First-principles data

[HSE] Cd2HgZnTe4 (R3m): theoretical direct band gap = 1.034 eV
[HSE] BaAs2B2O7 (R32), at the lattice parameters of BaSb2B2O7: theoretical direct band gap = 5.532 eV